First-principles data

Q: What does PBE give for ordered NiGe0.5Si0.5 (space group Pmn21) ((001) biaxial strain, ε = +1.5%)?
A: The avg. in-plane stress (+ = tension) is 3.079 GPa.